Crystal & Space group & System & Theory & Remark & Result \\
\hline
cubic Pd-Ni compound Pd7Ni & Fm-3m, cubic & NSP calculation & mBEEF & - & density of states within about 0.4 eV of the Fermi energy 1.758 states/eV per atom \\
tetragonal Cr-Pt-Cu compound Cr2PtCu & P4/mmm, tetragonal & - & HSE12 & - & density of states within about 0.4 eV of the Fermi energy 0.493 states/eV per atom; highest spin moment of any atom 3.865 μ_B \\
tetragonal CdZnAu2Mg4Ba2 & P4mm, tetragonal & - & r²SCAN+rVV10 & doubtful & density of states within about 0.4 eV of the Fermi energy 0.559 states/eV per atom \\
tetragonal Mg-Zr-Co-Rh compound MgZrCoRh & P-42m, tetragonal & fixed MgZrRuRh cell & LDA & - & density of states within about 0.4 eV of the Fermi energy 0.483 states/eV per atom \\
monoclinic NbWTe5 (niobium tungsten telluride) & P21/m, monoclinic & - & rev-vdW-DF2 & - & density of states within about 0.4 eV of the Fermi energy 0.443 states/eV per atom \\
TiCoIrAl & P4222 & - & LDA & - & density of states within about 0.4 eV of the Fermi energy 0.714 states/eV per atom; spin polarization P close to the Fermi level 6.47 %; highest spin moment of any atom 0.638 μ_B \\
SnTiSe4 & P-42c & - & revTPSS & - & density of states within about 0.4 eV of the Fermi energy 0.204 states/eV per atom \\
rhombohedral CdMg3GeO6 & R3m, rhombohedral & - & PBEsol & - & density of states within about 0.4 eV of the Fermi energy 0.288 states/eV per atom \\
trigonal ordered Sc4.5Al1.5N & P-3m1, trigonal & - & revTPSS & doubtful: the average over energy may be far from the value at the Fermi level itself, and can even change the other way & density of states within about 0.4 eV of the Fermi energy 0.777 states/eV per atom \\
NiWSe4 & P2/c & -0.75% uniaxial strain along [100] & HISS & - & density of states within about 0.4 eV of the Fermi energy 0.461 states/eV per atom \\
VSn4 & I-42m & -1% uniaxial strain along [100] & r2SCAN & - & density of states within about 0.4 eV of the Fermi energy 0.399 states/eV per atom \\
monoclinic MgPd2O3 (magnesium palladium oxide) & C2/m, monoclinic & fixed MgNi2O3 cell & r2SCAN & - & density of states within about 0.4 eV of the Fermi energy 0.662 states/eV per atom \\
monoclinic Zn4Sn4Te3Se5 & Cm, monoclinic & - & rev-vdW-DF2 & - & density of states within about 0.4 eV of the Fermi energy 0.129 states/eV per atom \\
monoclinic Ta3SnO8 (tantalum tin oxide) & P2, monoclinic & - & r2SCAN & - & density of states within about 0.4 eV of the Fermi energy 0.373 states/eV per atom \\
monoclinic Pb5Se5O & C2/m, monoclinic & - & WC & - & density of states within about 0.4 eV of the Fermi energy 0.491 states/eV per atom \\
monoclinic Ga6NPAs4 & Pm, monoclinic & - & PBEsol & - & density of states within about 0.4 eV of the Fermi energy 0.039 states/eV per atom \\
Ga2CrTeO8 & Cmmm & +2.4% biaxial strain in the (001) plane & LDA (VWN) & - & density of states within about 0.4 eV of the Fermi energy 0.203 states/eV per atom; spin polarization P close to the Fermi level 88.67 %; highest spin moment of any atom 1.784 μ_B \\
monoclinic Li-Mg-Ru-Zn compound Li3MgRu4Zn4 & Cm, monoclinic & - & PBEsol & - & density of states within about 0.4 eV of the Fermi energy 0.506 states/eV per atom \\
trigonal Al2GaN2As & P3m1, trigonal & -0.75% biaxial strain parallel to (10-10) & N12 & - & density of states within about 0.4 eV of the Fermi energy 0.166 states/eV per atom \\
monoclinic ordered Zr0.375Hf0.625Si & Pm, monoclinic & fixed Zr3Ti5Si8 cell & r2SCAN & - & density of states within about 0.4 eV of the Fermi energy 0.238 states/eV per atom \\
monoclinic Zr2Hf2Se7Te & Cm, monoclinic & - & vdW-DF-cx & - & density of states within about 0.4 eV of the Fermi energy 0.164 states/eV per atom \\
orthorhombic ordered ZnP0.5Sb1.5 & Cmc21, orthorhombic & - & rSCAN & - & density of states within about 0.4 eV of the Fermi energy 0.166 states/eV per atom \\
trigonal ordered Al0.875In0.125As & P-3m1, trigonal & fixed Al7InP8 cell & PBEsol & - & density of states within about 0.4 eV of the Fermi energy 0.203 states/eV per atom \\
orthorhombic AsSe (arsenic monoselenide) & Cmc21, orthorhombic & at a pressure of 4.5 GPa & LDA & - & density of states within about 0.4 eV of the Fermi energy 0.357 states/eV per atom \\
trigonal Ti2VSi3C6 & P3m1, trigonal & at a pressure of 8 GPa & r2SCAN & - & density of states within about 0.4 eV of the Fermi energy 0.267 states/eV per atom \\
monoclinic Ni-Ag-Cu-Bi compound Ni5AgCu4Bi2 & Cm, monoclinic & - & r2SCAN & - & density of states within about 0.4 eV of the Fermi energy 0.570 states/eV per atom \\
rhombohedral Mg3IrO6 (magnesium iridium oxide) & R-3, rhombohedral & +2% biaxial strain parallel to (0001) & r2SCAN & - & density of states within about 0.4 eV of the Fermi energy 0.626 states/eV per atom; energy difference ΔE with respect to the unstrained lattice 6.106 meV atom⁻¹; average in-plane normal stress (+ tensile, − compressive) 4.686 GPa \\
trigonal AlIn5N3As3 & P3m1, trigonal & shear strain of +1.5% between the [0001] and [11-20] directions & HSE06 & - & density of states within about 0.4 eV of the Fermi energy 0.060 states/eV per atom \\
monoclinic Mn-Zn-Ga compound MnZn6Ga6 & C2/m, monoclinic & - & v2-sregTM & - & density of states within about 0.4 eV of the Fermi energy 0.403 states/eV per atom; spin polarization P close to the Fermi level -23.10 %; highest spin moment of any atom 2.882 μ_B \\
monoclinic Ta-Rh-Co-Ir compound Ta3RhCo4Ir4 & P2/m, monoclinic & - & HSE06 & doubtful: the cells may be in different spin or electronic states, so their differences needn't come from the stated change & density of states within about 0.4 eV of the Fermi energy 0.303 states/eV per atom \\
orthorhombic Ti2CoNiGe2 (titanium cobalt nickel germanide) & Pmc21, orthorhombic & fixed Ti2CoIrGe2 cell & r²SCAN+rVV10 & - & density of states within about 0.4 eV of the Fermi energy 0.731 states/eV per atom \\
orthorhombic Ba-Mg-Cu-Au compound BaMg6Cu2Au2 & Amm2, orthorhombic & - & TM & - & density of states within about 0.4 eV of the Fermi energy 0.537 states/eV per atom \\